Computed values

TiSiN2O [Cc] by GGA-PBE → harmonic average of the effective mass of holes over crystal directions 1.966 mₑ
1T-SnSSe by PBE+D3(BJ) → harmonic average of the effective mass of holes over crystal directions 0.691 mₑ, G_H 21.67 GPa, E_VRH 54.03 GPa, C11 114.5 GPa, C12 30.95 GPa
Hf3ZrO8 [P-4m2], +0.5% uniaxial strain along [100] by GGA-PBE (remark: doubtful: the differences between the cells may be largely numerical noise or rounding) → harmonic average of the effective mass of holes over crystal directions 1.253 mₑ
RuFeS4 [P2/m] by LDA (remark: doubtful) → harmonic average of the effective mass of holes over crystal directions 0.831 mₑ